DFT results

According to HSE, a (1 0 0) slab of BaRu2Ge2 in Fddd (9.5 Å thick film) has a mean density of states in a window of roughly ±0.2 eV centred on EF of 0.406 states/eV per atom. According to GGA-PBEsol, a (1 1 0) slab of YScAuAg in F-43m (9.8 Å thick film) has a mean density of states in a window of roughly ±0.2 eV centred on EF of 0.966 states/eV per atom. According to PET-OMat-S (machine-learned potential), FeRuCoNi in Fmmm has a ΔEf of 0.1 eV atom⁻¹. At the EV93 level, V_{O}^0 (site 1 of 3) in Mg3ZnO4 in Imm2 (32-atom supercell) shows a calculated max. energy gap near EF of 2.428 eV and a calculated E_gap (HOMO-LUMO) of 2.428 eV. At the r²SCAN+SOC level, a (1 0 0) slab of LaHfNbN3 in P2_1/m (16.7 Å thick film) shows a work function of 3.0 eV. According to HSE, Pd_{Si} in Mg2SiO4 in Cmc2_1 (16.7% Pd substitution) has a cell parameter a of 2.791 Å, a b lattice parameter of 9.429 Å, a unit-cell edge length c of 9.437 Å, a mean distance between the dopant and its 6 nearest neighbours of 1.975 Å and a lattice volume change on a per-atom basis of 2.618 %. According to GGA-PBEsol, HfZr3O8 in I-42m has a photon energy at which the absorption coefficient reaches 10 μm⁻¹ of 4.508 eV, a 589 nm reflectivity of 17.59 %, an index of refraction n for 589 nm light of 2.445, a k at 589 nm of 0.000, an index of refraction n for 193 nm light of 2.644 and a k at 193 nm of 1.034. According to r²SCAN+D3(BJ), As substituting for O (5-fold site) in Ba3V2O8 in R-3m (1 in 16) has a net magnetic moment of the simulation cell (spin only) of 1 Bohr magnetons and a maximum local spin moment of 0.370 Bohr magnetons. At the r²SCAN level, Ti_{Mn} in MnB in I4_1/amd (1/16 substitution) shows a mean density of states in a window of roughly ±0.4 eV centred on EF of 0.374 states/eV per atom, a degree of spin polarisation around EF of 8.35 %, a net magnetic moment of the simulation cell (spin only) of 31.39 Bohr magnetons and a maximum local spin moment of 2.361 Bohr magnetons. At the DFT-LDA level, V_{In}^0 in ZnInNO in Pca2_1 (32-atom supercell) shows a net magnetic moment of the simulation cell (spin only) of 3 Bohr magnetons and a maximum local spin moment of 0.794 Bohr magnetons. At the DFT-LDA level, TaRh2Ga in P4/mmm shows a mean density of states in a window of roughly ±0.2 eV centred on EF of 0.478 states/eV per atom and an average electron speed at the Fermi level of 6.054 10⁵ m/s. At the DFT-LDA level, the (10-10) surface of Bi2AsSe in R-3m (10.6 Å film) (remark: doubtful: it includes the strain energy of another functional's geometry) shows a surface formation energy of 0.4 J/m². According to r²SCAN+rVV10+SOC, V_{Pb}^0 in Pb2GeBr6 in P-31m (27-atom supercell, referenced to the pure elements) (remark: doubtful) has an E_f of 3.0 eV. According to GGA-PBEsol, Ti_{W}^0 in HfWTi3C5 in R3m (40-atom supercell, referenced to the pure elements) has an E_f of -2.1 eV. At the r²SCAN level, Hg_{In} in CoNi2InSb in P-6m2 (1/6 substitution) (remark: doubtful) shows a net magnetic moment of the simulation cell (spin only) of 4.678 Bohr magnetons. At the HSE level, a (1 0 0) slab of LaInOSe2 in P4/nmm (4.1 Å thick film) shows a surface formation energy of 0.3 J/m². According to r²SCAN+rVV10, CaCrF6 in R-3 has a maximum local spin moment of 1.723 Bohr magnetons. At the r²SCAN level, Ca3Zn3Cd in Imm2 shows a bulk modulus B0 of 36 GPa. According to PET-OMat-S (machine-learned potential), a (0 1 0) slab of W2Ga2Al7 in C2/m (4.1 Å thick film) has a surface formation energy of 1.3 J/m². At the MACE-MPA-0 (machine-learned potential) level, TiMoN in I41md (remark: without LO-TO splitting) shows a top zone-centre optical mode of 527 cm-1. At the r²SCAN level, the (010) surface of ScRh6Ga5 in Cmmm (6.4 Å film) shows a calculated bandgap energy of 0.0 eV. According to GGA-PBEsol, Mn_{Al} in cubic double perovskite Sr2AlTaO6 (1/4 substitution) (remark: doubtful: the cell isn't fully relaxed) has a net magnetic moment of the simulation cell (spin only) of 1.997 Bohr magnetons and a maximum local spin moment of 1.910 Bohr magnetons. At the r²SCAN+D3(BJ) level, the (100) surface of Ag2SnS2Se in Cmc21 (18.3 Å film) shows a calculated bandgap energy of 0.9 eV. At the HSE level, a (0 1 0) slab of CaAs2 in Pnma (7.6 Å thick film) shows a calculated bandgap energy of 1.4 eV.